- amorphous SiO2 carrying chemisorbed O-Co(CO)2* (from CoCp(CO)2 + O-H*, CpH eliminated), 4.1 OH per nm², reaction Co(CO)2* + H2 → CoH(CO)2* + H* (with that H on an atom that held the fragment), 1.45 nm² surface unit cell: ωB97M-V//r²SCAN+rVV10 (remark: not checked against measurements; one patch of a glass that a learned potential made; other bonds change too; the precursor's own reaction is doubtful; the slab has a lower form) ΔE_rxn (separated reactants → adsorbed products) 0.30 eV
- TiN(111), with a full layer of O in the places of the next N, and H on one O in three, methoxo(methyl)bis(methylcyclopentadienyl)hafnium adsorbed, 1.62 nm² cell, gas at 10 Pa: transition-state theory on r²SCAN+rVV10 (remark: not checked against measurements) log10 of the equilibrium fractional coverage by the intact molecule at 250 °C, ignoring reactions -4.2
- amorphous HfO2 with 6.7 OH per nm², reaction O-H* + MoO2Cl2 → O-MoO2Cl* + HCl at a full inhibitor layer of bis(dimethylamino)dimethylsilane (bound by SiMe2(NMe2)2 + H* → SiC4H12N* + C2H7N; 1.7 per nm²), less one molecule per cell,, 1.19 nm² cell, gas at 10 Pa: transition-state theory on rev-vdW-DF2//r²SCAN+rVV10 (remark: not checked against measurements; one patch of a glass that a learned potential made; with estimated vibrations) activation energy from the local Arrhenius slope for gaseous product desorption at 400 °C 0.43 eV, log10(k_des/s⁻¹) of the gaseous product at 400 °C 12.5
- bare W(110), reaction C6H18NSi2* → CH2* + C5H16NSi2* at a full inhibitor layer of hexamethyldisilazane (bound by SiMe3(NHSiMe3) → Si2C6H18N* + ½ H2; 2.0 per nm²), 1.48 nm² cell: optB88-vdW//r²SCAN+rVV10 (remark: r2SCAN+rVV10 missed its lab check on layers' densities and losses; some of the layer's molecules broke further as it was packed; the products may lie far above their lowest places) reaction energy to the adsorbed products 0.01 eV
- bare Ru(0001) surface, (2,4-dimethylpentadienyl)(ethylcyclopentadienyl)ruthenium adsorbed on a full inhibitor layer of ethanol (bound by EtOH → C2H5O* + ½ H2; 5.7 per nm²), 1.57 nm² surface unit cell: optB88-vdW//r²SCAN+rVV10 (remark: not checked against measurements) adsorption energy of the intact molecule, negative when bound -0.77 eV